| formula | space group | case | method | remark | result |
|---|---|---|---|---|---|
| gas-phase electron-impact dissociative ionization e + TaOCl → TaCl⁺ + O + 2e | - | - | PBE0-D3(BJ)//ωB97X-D3(BJ) | not checked against measurements; a ground state's spin is unsure; lacks the spin-orbit correction | thermochemical threshold energy at 0 K 15.13 eV |
| diamond cubic Si | Fd-3m | Au on Si's site next to interstitial H, charge +1, spin 1/2, about C1 symmetry, nucleus: Si with 4 Si at 2.34 to 2.36 Å, 6.05 Å from the atom with the most spin | PBEsol on HSE06 geometries | - | net spin on the atom (in its Voronoi cell) 0.035 electrons |
| TiSi | Pnma | (101) surface plane, outer planes as cut: Ti/TiSi/Si/Si at depths of 0.0/1.0/1.4/2.2 Å, axes: 6.5 × 3.6 × 5.0 Å | RPBE//rev-vdW-DF2 | not checked against measurements | work function 2.95 eV |
| an extra Al atom in amorphous ZnSnO3 | - | charge +3, Fermi level at mid-gap, mean over cells' lowest sites | DFT (r2SCAN) | not checked against measurements; a learned potential made the glass | solution energy (against bulk Al) -6.45 eV; solution energy (against a free Al atom) -10.03 eV |
| isolated neutral H–Os diatomic system | - | lowest electronic state found, head-on collision, by centre-of-mass energy | scalar-relativistic CCSD(T) | not checked against measurements; less sure, as one determinant describes the pair poorly | distance of closest approach (at 3000 eV) 0.130 Å |
| amorphous SiO2 of ordinary density, built by bond switching | - | reaction Si-O + NH3 → Si-NH2 + H-O of one molecule with one Si-O bond, at one 1.61 Å bond picked as typical, with the attacked Si bonded to 4 O, and the leaving O to 2 Si at an angle of 132° to the bond | rev-vdW-DF2 on r2SCAN+rVV10 geometries | barely checked against measurements; the glass is a bond-switching model; probably about 0.2 eV too low, to judge by coupled cluster on molecules; the attacked bond doesn't fully break | transition-state energy (relative to the free gas and the empty glass) 1.71 eV; activation barrier (from the molecule's lowest state beside the bond) 1.89 eV |
| dissociative attachment of a free electron to CoH2Cl (gas phase, products CoHCl⁻ and H) | - | - | CCSD(T)//ωB97X-D3(BJ) | not checked against measurements; some of this molecule's thresholds have a large triples correction; a ground state's spin is unsure; a species has a lower, rearranged form | thermochemical threshold energy at 0 K -0.98 eV |
| the aqueous cleavage of the Si-Si bond of Si(OH)3-SiH3 (a cluster model of silicon) by F⁻ | - | no further explicit waters, etchant at 1 mol/L, associative path | DLPNO-CCSD(T)/CBS//B3LYP-D4 plus ωB97M-V/SMD solvation | this method missed its lab check; the change with temperature is unreliable; with so few waters the separated reactants lie too high, so the etchant seems too reactive | log10 of the Eyring rate per bond in s⁻¹ (80 °C, 1 mol/L of etchant) 9.6 |
| gas-phase reaction Zn(NEtMe)2 + NH3 → Zn(NH2)(NEtMe) + HNEtMe | - | - | r2SCAN-D4//PBE0-D3(BJ) | not checked against measurements | reaction enthalpy at 298 K -0.3 kJ/mol |
| CHCHCH* → CHCHC* + H* on Rh(211) | - | - | harmonic transition-state theory on rev-vdW-DF2 | this method missed its lab check on barriers | log10 of the forward rate constant in s⁻¹ (200 °C) 12.0; log10 of the forward rate constant in s⁻¹ (300 °C) 12.2; log10 of the forward rate constant in s⁻¹ (400 °C) 12.4; log10 of the backward rate constant in s⁻¹ (300 °C, per site at unit coverages) 6.5 |
| Ga-for-Zn substitution at the (10-10) 180° domain wall of wurtzite-structure ZnO | - | the zigzag inversion boundary IDB*, charge +1, one defect per 101 Å² of wall, wall moving held flat | LDA on r2SCAN+rVV10 geometries | not checked against measurements; uncorrected for its images' field, which can attract the wall | barrier for the wall to step through the defect (easier direction) 1.444 eV; barrier for the wall to step through the defect (harder direction) 1.578 eV; highest overall climb for the wall to pass the defect (easier direction) 1.679 eV; highest overall climb for the wall to pass the defect (harder direction) 1.694 eV |
| NiAl | Pm-3m | (210) surface, outer planes as cut: Ni/Al/Ni/Al at depths of 0.0/0.6/1.3/1.9 Å | rev-vdW-DF2 | not checked against measurements | surface energy (at mid-range chemical potentials) 2.37 J/m²; surface energy (Al-poor limit) 2.25 J/m²; surface energy (Al-rich limit) 2.48 J/m² |
| non-crystalline In–Ga–Zn oxide with [In]:[Ga]:[Zn] = 2:1:1 | - | In atom (bonded to 5 O and 1 H; to 5 O without the defect; 1.88 Å from the defect) at interstitial H (charge -1; as H on metal; nearest metals In at 1.8 Å, In at 1.9 Å, Ga at 2.8 Å, In at 3.4 Å and Ga at 3.5 Å) | DFT (r2SCAN) | not checked against measurements; a learned potential made the glass; usually not the lowest form at this charge; without the cell's charged background, about 0.2 eV higher per unit of positive charge; with the core hole its sign may differ | initial-state In 1s binding-energy shift (relative to its element's mean in the defect-free film) -0.73 eV; initial-state In 1s binding-energy shift (relative to the same atom without the defect) -0.09 eV |
| AlN | - | C_i center, charge +2, atom: C with 1 N at 1.19 Å and 1 Al at 1.92 Å, part of the defect | DFT (r2SCAN) | - | Bader charge of C (ground state) 0.67 e |
| aqueous cleavage of the Si-P bond of SiH2(OH)-PH2 (a cluster model of phosphorus-doped silicon) by F⁻ | - | 3 further explicit waters, etchant at 1 mol/L, associative path | ωB97M-V/C-PCM//B3LYP-D4 | this method missed its lab check; the change with temperature is unreliable | log10 of the Eyring rate per bond in s⁻¹ (80 °C, 1 mol/L of etchant) 5.9 |
| Lu,Nb-codoped polar orthorhombic ZrO2 (Pca2₁) with 6.25% Lu and 6.25% Nb on the cation sites | - | stress-free, one quasi-random Zr28Lu2Nb2O64 cell, uniform polarization reversal through the tetragonal structure | r2SCAN+rVV10 | - | volume per cation site (at the transition state) 34.04 Å³; calculated band gap (at the transition state) 3.71 eV |